First-principles data

Cu2LuSi2 (space group I4/mmm), r²SCAN geometry by HSE06 + Boltzmann transport with a constant mean free path (remark: the same calculation in r2SCAN missed its lab check) → ordinary low-field Hall coefficient R_H for B ∥ a at 295 K (negative for electrons) 2.40 ×10⁻¹⁰ m³/C, 295 K low-field ordinary Hall coefficient (B along c, electrons negative, holes positive) 0.804 ×10⁻¹⁰ m³/C, directionally averaged low-field Hall coefficient R_0 at T = 295 K 1.87 ×10⁻¹⁰ m³/C
the gas-phase ion-pair formation e⁻ + HfCl3(NiPr2) → HfCl3⁻ + NiPr2⁺ (rearranged) + e⁻ by B2GP-PLYP-D3(BJ)//ωB97X-D3(BJ) (remark: not checked against measurements) → thermochemical threshold E_th(0 K) 8.21 eV